crystal & symmetry & theory & result \\
\hline
monoclinic CeMnO5As & #15 & r2SCAN+U shifted to the HSE06 gap & refractive index at 589 nm normal to the bc plane 1.67; refractive index for 589 nm light polarised parallel to the c-axis 1.78; refractive index n_b at 589 nm 1.78 \\
monoclinic potassium uranium plutonium telluride K2UPuTe4 & #10 & r2SCAN+rVV10 & magnetization M 1.00 μ_B/atom \\
PbCoOsO6 & P312 & r2SCAN+U & electron density-of-states effective mass 3.3 m0; effective density of states at the conduction band edge at room temperature 1.5e+20 cm^-3; separation between the lowest conduction band and the next one of the same spin 0.37 eV; effective mass (holes) 7.0 m0; valence-band density-of-states effective mass 3.9 m0; effective density of states in the valence band at room temperature 1.9e+20 cm^-3 \\
monoclinic Ni4IrCu intermetallic & #12 & DFT-r2SCAN & volume dependence of the magnetic moment, ∂ln m/∂ln V 1.47; bulk modulus under hydrostatic loading 226 GPa \\
LaNiRhSnAs & P4/nmm & DFT-r2SCAN & imaginary dielectric function ε_2 (interband only) at 0.5 eV 33; imaginary dielectric function ε_2 (interband only) at 0.75 eV 51; imaginary dielectric function ε_2 (interband only) at 1 eV 35; imaginary dielectric function ε_2 (interband only) at 1.25 eV 25; imaginary dielectric function ε_2 (interband only) at 1.5 eV 22; imaginary dielectric function ε_2 (interband only) at 2 eV 17 \\
tetragonal lanthanum ytterbium osmium silicide LaYbOs2Si2 & #99 & DFT-r2SCAN & optical absorption per unit volume of a small spherical particle in water between 400 and 700 nm 16 μm²/μm³; optical absorption per unit volume of a small spherical particle in water between 700 and 1350 nm 6.1 μm²/μm³ \\
tetragonal ordered V2W0.5Mo2.5 & #123 & DFT-r2SCAN & formation energy per atom -0.12 eV atom⁻¹ \\
Ca6CuIn5 & Cmmm & DFT-r2SCAN & optical absorption per unit volume of a small spherical particle in water between 400 and 700 nm 25 μm²/μm³; optical absorption per unit volume of a small spherical particle in water between 700 and 1350 nm 6.9 μm²/μm³ \\